Ba2PrRuO6 in P4/mmm, +4.5% uniaxial strain along [100], other dimensions held
functional: PBEsol
remark: doubtful
magnetic moment: 0.28 μ_B/atom

RbCrSe2O8 in P-3
functional: HSE06
magnetic moment: 0.25 μ_B/atom